Computed values

[r2SCAN] rearranged form of amorphous Al2O3 with F, one impact of a neutral 15 eV Ar atom, incident along the normal, aimed at a point 0.1 Å from the highest atom, which is F, on a line that passes 0.07 Å from F 1.3 Å above the top and 0.98 Å from Al at the top, slab at 0 K, at the moment of the greatest force on the projectile (remark: not checked against measurements; one trajectory, not a mean; a learned potential made the glass): PE vs. resting slab + distant projectile = 6.16 eV
[PBEsol on r2SCAN geometries] SiO₂(101) (α-cristobalite) with a surface Cl density of 4.9 nm⁻², one impact of a neutral 25 eV Ar atom, incident along the surface normal, on a trajectory passing 1.52 Å from the Cl atom 1.5 Å above the top and 1.48 Å from the Si atom 0.5 Å below the top, substrate at 0 K, at the moment of maximum force on the projectile (remark: not checked against measurements; one trajectory, not a mean): PE vs. resting slab + distant projectile = 6.42 eV
[PBEsol on r2SCAN geometries] bare MgO(100), one impact of a neutral 25 eV Ar atom, incident along the normal, aimed at a point 0.1 Å from the highest Mg atom, on a line that passes 0.10 Å from Mg at the top and 0.09 Å from O 2.1 Å below the top, slab at 0 K, at the moment of the greatest force on the projectile (remark: not checked against measurements; one trajectory, not a mean): PE vs. resting slab + distant projectile = 10.79 eV
[RPBE on r2SCAN geometries] restructured a-Si₃N₄ with NH₂ and NH, one impact of a neutral 5 eV H atom, incident along the normal, aimed at a point 0.1 Å from the highest Si atom, on a line that passes 0.60 Å from H 0.7 Å above the top and 0.66 Å from N at the top, slab at 0 K, at the moment of the greatest force on the projectile (remark: not checked against measurements; one trajectory, not a mean; a learned potential made the glass): PE vs. resting slab + distant projectile = 2.25 eV
[RPBE on r2SCAN geometries] clean W(100), one impact of a neutral 25 eV He atom, normal incidence, impact line 1.45 Å from a top W atom and 1.35 Å from another W atom 1.5 Å below the top, slab at 0 K, at peak force on the projectile (remark: not checked against measurements; one trajectory, not a mean): PE vs. resting slab + distant projectile = 19.80 eV
[r2SCAN+rVV10 on r2SCAN geometries] p(2×2)-reconstructed Si(100) (initially bare, buckled dimers) after an uptake of 10.2 Cl atoms nm⁻², one impact of a neutral 25 eV Kr atom, 0° incidence (along the normal), aimed 0.1 Å from the top Si atom, passing an Cl 1.0 Å above the top at 1.85 Å and an Si at the top at 0.10 Å, slab temperature 0 K, at the time the force on the projectile peaks (remark: not checked against measurements; one trajectory, not a mean): PE vs. resting slab + distant projectile = 11.89 eV
[RPBE on r2SCAN geometries] bare a-InGaZnO₄, one impact of a neutral 25 eV Cl atom, perpendicular impact, aimed 0.86 Å laterally from an O atom 2.0 Å beneath the top and 1.02 Å from a Zn atom 2.0 Å beneath the top, 0 K slab, at the instant of greatest force on the projectile (remark: not checked against measurements; one trajectory, not a mean; a learned potential made the glass): PE vs. resting slab + distant projectile = 12.88 eV
[r2SCAN+rVV10 on r2SCAN geometries] clean Si₀.₅Ge₀.₅(100)-p(2×2) surface with buckled dimers, one impact of a neutral 50 eV Ar atom, incident at 30° from the normal, on a line that passes 1.60 Å from Ge 1.5 Å below the top and 0.75 Å from Ge 2.9 Å below the top, slab at 0 K, at the moment of the greatest force on the projectile (remark: not checked against measurements; one trajectory, not a mean): PE vs. resting slab + distant projectile = 25.94 eV